First-principles data

Si (#227), Pd interstitial at the 90° Shockley partial dislocation, Burgers vector 1/6⟨112⟩, line along ⟨110⟩, glide plane (111), core structure: glide set, with the double-period reconstruction, one defect per 15.4 Å of line
functional: r2SCAN meta-GGA
shortest interatomic distance to Pd at the core in charge state 0: 2.40 Å
Löwdin atomic charge of Pd at the dislocation core (defect charge state 0): 0.35 e
lowest-energy site to core center distance (q = 0): 1.5 Å
excess Voronoi volume of its most stable site in the clean dislocation core, for charge state 0: 1.7 %